Calculated properties

- clean W(110) surface, reaction SiH(NMe2)3 → Si(NMe2)3* + H* (SiH(NMe2)3 = tris(dimethylamino)silane) at a full inhibitor layer of butanethiol (bound by BuSH → C4H9S* + ½ H2; 6.1 per nm²), surface cell area 1.48 nm², p = 10 Pa: transition-state theory on r²SCAN+rVV10 (remark: not checked against measurements; from a constrained structure, not a true saddle; the inhibitors move aside, over an unknown barrier; with estimated vibrations) Arrhenius Ea of the reaction from the adsorbed state at 250 °C 7.57 eV, log10 of the attempt frequency for reaction from the adsorbed state in s⁻¹ at 250 °C 10.3, log10 k_fwd (k_fwd in s⁻¹, adsorbed reactant) at 250 °C -62.6, lg of the reactive collision probability at the surface at 250 °C -77.7
- a-HfO₂ slab with 6.7 surface OH per nm², reaction O-H* + ZrCl4 → O-ZrCl3* + HCl at a full inhibitor layer of butanethiol (bound by BuSH + OH* → C4H9S* + H2O; 3.3 per nm²), less one molecule per cell,, surface cell area 1.19 nm², p = 10 Pa: transition-state theory on r²SCAN+rVV10 (remark: not checked against measurements; an unconfirmed saddle; one patch of a glass that a learned potential made; with estimated vibrations) Arrhenius Ea of the reaction from the adsorbed state at 250 °C 0.97 eV, log10 of the attempt frequency for reaction from the adsorbed state in s⁻¹ at 250 °C 13.1, log10 k_fwd (k_fwd in s⁻¹, adsorbed reactant) at 250 °C 3.7, base-10 logarithm of the reverse rate coefficient in s⁻¹ at 250 °C 12.6, lg of the reactive collision probability at the surface at 250 °C -0.1
- a-SiO₂ slab with 4.1 surface OH per nm², reaction O-H* + GaMe3 → O-GaMe2* + CH4 (GaMe3 = trimethylgallium) at a full inhibitor layer of (dimethylamino)trimethylsilane (bound by SiMe3(NMe2) + H* → SiC3H9* + C2H7N; 2.8 per nm²), surface cell area 1.45 nm², p = 10 Pa: transition-state theory on optB88-vdW//r²SCAN+rVV10 (remark: not checked against measurements; one patch of a glass that a learned potential made; the slab has a lower form; with estimated vibrations) Arrhenius Ea of the reaction from the adsorbed state at 250 °C 1.58 eV, log10 k_fwd (k_fwd in s⁻¹, adsorbed reactant) at 250 °C -6.2, base-10 logarithm of the reverse rate coefficient in s⁻¹ at 250 °C -6.5, lg of the reactive collision probability at the surface at 250 °C -16.8
- clean TiN (100) facet, reaction Ru(tmm)(CO)3 → Ru(tmm)(CO)2* + CO* (Ru(tmm)(CO)3 = tricarbonyl(trimethylenemethane)ruthenium) at a full inhibitor layer of CF3C2H4SH (bound by CF3C2H4SH → C3H4SF3* + ½ H2; 5.6 per nm²), less one molecule per cell,, surface cell area 1.78 nm², p = 10 Pa: transition-state theory on r²SCAN+rVV10 (remark: not checked against measurements; a structure isn't fully relaxed; from a constrained structure, not a true saddle; its electronic state is in doubt; with estimated vibrations) Arrhenius Ea of the reaction from the adsorbed state at 250 °C 2.92 eV, log10 of the attempt frequency for reaction from the adsorbed state in s⁻¹ at 250 °C 11.3, log10 k_fwd (k_fwd in s⁻¹, adsorbed reactant) at 250 °C -16.8
- clean Ru(0001) surface, reaction Ru(EtCp)2 → C14H17Ru* + H* (by C-H scission; Ru(EtCp)2 = bis(ethylcyclopentadienyl)ruthenium) at a full inhibitor layer of FC6H4NH2 (bound by FC6H4NH2 → C6H5NF* + ½ H2; 2.5 per nm²), less one molecule per cell,, surface cell area 1.57 nm², p = 10 Pa: transition-state theory on r²SCAN+rVV10 (remark: not checked against measurements; with estimated vibrations) Arrhenius Ea of the reaction from the adsorbed state at 250 °C 0.27 eV, log10 of the attempt frequency for reaction from the adsorbed state in s⁻¹ at 250 °C 12.8, log10 k_fwd (k_fwd in s⁻¹, adsorbed reactant) at 250 °C 10.2, base-10 logarithm of the reverse rate coefficient in s⁻¹ at 250 °C 6.8, lg of the reactive collision probability at the surface at 250 °C 0.0
- clean Cu(111) surface, reaction HfCl4 → HfCl3* + Cl* at a full inhibitor layer of 1-hexene (bound by BuCHCH2 → C6H11* + ½ H2; 2.7 per nm²), less one molecule per cell,, surface cell area 1.48 nm², p = 10 Pa: transition-state theory on r²SCAN+rVV10 (remark: not checked against measurements; the inhibitors move aside, over an unknown barrier; with estimated vibrations) Arrhenius Ea of the reaction from the adsorbed state at 250 °C 0.21 eV, log10 of the attempt frequency for reaction from the adsorbed state in s⁻¹ at 250 °C 13.1, log10 k_fwd (k_fwd in s⁻¹, adsorbed reactant) at 250 °C 11.1, base-10 logarithm of the reverse rate coefficient in s⁻¹ at 250 °C 12.1, log10 of the forward turnover frequency in s⁻¹ at 250 °C, neglecting the reverse reaction 4.1